First-principles data

Sr2CaO3 in P-3m1, #164, N on the O site (N_O), 2d (1/3, 2/3, z) with z = 0.85, growth limit where the defect's ΔHf is lowest / r2SCAN with HSE06 band edges / formation energy with Fermi level in mid gap 1.08 eV
Cu3TaTe4 in P-43m, Ti on Ta's site, in the growth that favours it most / r2SCAN+rVV10 with HSE06 band edges / formation energy with Fermi level in mid gap -0.29 eV
CaZrSi2O7 in C2, #5, Tm on the Ca site (Tm_Ca), growth conditions giving the lowest defect formation energy / r2SCAN with HSE06 band edges (remark: further charges may be stable) / formation energy with Fermi level in mid gap -0.77 eV
Hf3SiO8 in I-42m, #121, native Si interstitial (Si_i), growth conditions giving the lowest defect formation energy / r2SCAN with HSE06 band edges / formation energy with Fermi level in mid gap 1.92 eV
Ca4SiN4 in P2_1/c, #14, La on the Ca site (La_Ca), 4e site at (0.05, 0.08, 0.38), most favorable growth conditions for the defect / r2SCAN with HSE06 band edges / formation energy with Fermi level in mid gap -0.36 eV
Al2SiO5 in Pnnm, #58, Al vacancy (V_Al), 4e site at (0, 0, 0.24), most favorable growth conditions for the defect / r2SCAN with HSE06 band edges / formation energy with Fermi level in mid gap 3.04 eV
X1-Y2SiO5, Y vacancy (V_Y), 4e site at (0.03, 0.13, 0.23), most favorable growth conditions for the defect / r2SCAN with HSE06 band edges / formation energy with Fermi level in mid gap 0.70 eV
SiS2-type BeI2, Fe on the Be site (Fe_Be), chemical potentials set by the host's decomposition products / r2SCAN+rVV10 with HSE06 band edges / formation energy with Fermi level in mid gap 1.92 eV